First-principles data

Crystal  Case  Functional  Remark  Result
aqueous-phase reaction between CH₃C(O)OOH and GeHF₂(SiH₃) forming CH₃COOH and GeF₂(OH)(SiH₃)  non-ionized species at 1 mol·L⁻¹ in pure water, solvent not modeled explicitly  ωB97M-V/C-PCM//B3LYP-D4  checked against only a few measurements  Gibbs energy of reaction at 25 °C -380.6 kJ/mol
a-InGaZnO (In:Ga:Zn = 2:1:1)  O atom (bonded to 1 In and 2 Ga; 3.19 Å from the defect) at interstitial H (charge -1; as H on metal; nearest metals Zn at 1.6 Å, In at 1.8 Å, In at 3.2 Å, In at 3.4 Å and Ga at 3.5 Å)  LAK on r2SCAN geometries  such values missed their lab check; a learned potential made the glass; usually not the lowest form at this charge; includes a lasting rearrangement of the glass  quadrupole coupling C_Q of ¹⁷O 4.10 MHz
the gas-phase reaction ReO3Me + H2O → ReO3(OH) + CH4  -  PBE0-D3(BJ)  not checked against measurements  reaction enthalpy at 298 K -48.5 kJ/mol; reaction entropy at 298 K and 1 bar 1 J/(mol K)
adsorbate-free Si(100)-p(2×2), buckled dimers  etch step NF3(g) → F (on 1 Si) + NF2 (on 1 Si) (NF3 breaking its N-F bond), 1.18 nm² surface cell  rev-vdW-DF2//r2SCAN+rVV10  not checked against measurements  adsorption energy before reaction (negative if bound) -0.20 eV; reaction energy (from the separated reactants to the product) -4.47 eV
bare TiN(100)  reaction Si2Cl6 → Si(SiCl3)Cl2* + Cl*, 1.16 nm² cell  optB88-vdW//r2SCAN+rVV10  r2SCAN+rVV10 missed its lab check on barriers; a lower path may exist; an unconfirmed saddle; the adsorbed molecule has a nearly broken bond  activation barrier (from the adsorbed state) 0.23 eV
a-InGaZnO (In:Ga:Zn = 1:1:2)  Zn atom (with a share of the trapped electrons; neighbours O at 1.96, 2.01 and 2.10 Å; nearest metal In at 2.75 Å; 1.94 Å from the defect) at an O vacancy holding one H (charge -1; as H on metal; the missing O was bonded to 2 In and 2 Zn; nearest metals In at 1.7 Å, Zn at 1.9 Å, Zn at 2.0 Å, Zn at 2.6 Å and Zn at 3.3 Å)  HSE06 on r2SCAN geometries  such values missed their lab check; a learned potential made the glass; it may ionize in a larger cell; metals trap two of the electrons, and in HSE06 such forms are almost never as stable as charge +1; includes a lasting rearrangement of the glass  quadrupole coupling C_Q of ⁶⁷Zn 14.0 MHz; field-gradient asymmetry η 0.73
a 4-atom Al cluster on bare GaAs(110)  lowest form found, unreacted with the surface  HSE06+D3(BJ)//r2SCAN+rVV10  the same calculation in r2SCAN+rVV10 missed its lab check; the flat form isn't level  binding energy per atom against isolated adatoms (positive if bound) 0.71 eV; binding energy per atom against free atoms (positive if bound) 3.01 eV; energy to split into adsorbed clusters of 2 and 2 atoms 1.58 eV
a free-standing (110) film of 10 cation layers cut from rock salt (Fm-3m) MgO  2×2 cell, with 5 H2O taken up on each face per 50 Å² cell  LDA on r2SCAN+rVV10 geometries  not checked against measurements  energy relative to the bulk rock salt (Fm-3m) phase and free H2O at 0 K -160.6 meV per cation
a-InGaZnO (In:Ga:Zn = 3:1:1)  Ga atom (bonded to 5 O; 3.87 Å from the defect) at interstitial H (charge -1; as a hydroxyl; nearest metals In at 2.7 Å, In at 2.7 Å, In at 3.0 Å, In at 3.3 Å and In at 3.5 Å)  LAK on r2SCAN geometries  such values missed their lab check; a learned potential made the glass; it may ionize in a larger cell; metals trap two of the electrons, and in HSE06 such forms are almost never as stable as charge +1  quadrupole coupling C_Q of ⁷¹Ga 6.5 MHz
In₀.₂₅Ga₀.₇₅N(0001) with H background coverage around the reaction site  reaction NH3(g) + CH3* → NH2* + CH4(g) (exchange with a surface group; the molecule's H atom bonds to the surface group's C atom, and the rest of the molecule stays on the surface) at a surface Ga atom, 3/4 ML H, with an H-terminated Ga neighbour, 1.11 nm² supercell  transition-state theory on r2SCAN+rVV10  not checked against measurements; one random arrangement of the alloy  log10 of the rate of crossing the barrier in s⁻¹ (from the gas at 1 Torr, per free site, 700 °C) 3.6; log10 of the rate of crossing the barrier in s⁻¹ (from the gas at 1 Torr, per free site, 900 °C) 3.4; log10 of the rate of crossing the barrier in s⁻¹ (from the gas at 1 Torr, per free site, 1100 °C) 3.3; log10 of the rate constant of crossing the barrier in s⁻¹ (from the adsorbed state, 700 °C) 5.8; log10 of the rate constant of crossing the barrier in s⁻¹ (from the adsorbed state, 900 °C) 7.0; log10 of the rate constant of crossing the barrier in s⁻¹ (from the adsorbed state, 1100 °C) 7.8
bare Mo(110)  reaction [S]* + Mo(CO)6 → [S]Mo(CO)5* + CO at a full inhibitor layer of benzenethiol (bound by PhSH → C6H5* + S* + ½ H2; 2.0 per nm²), 1.54 nm² cell, gas at 10 Pa  transition-state theory on rev-vdW-DF2//r2SCAN+rVV10  not checked against measurements; an unconfirmed saddle; with estimated vibrations  Arrhenius activation energy of the reaction from the adsorbed state (250 °C) 0.44 eV; log10 of the rate constant of the reaction from the adsorbed state in s⁻¹ (250 °C) 4.7; log10 of the reverse rate constant in s⁻¹ (250 °C) 0.1; log10 of the reaction probability per collision (250 °C) -8.8
wurtzite GaN in which Mg replaces 18.8% of the cations and 6.25% of the N sites are left vacant for charge compensation  zero stress, one Ga₃₉Mg₉N₄₅ special quasirandom structure (SQS)  HSE06  not checked against measurements  lattice constant a 3.245 Å; lattice constant c 5.221 Å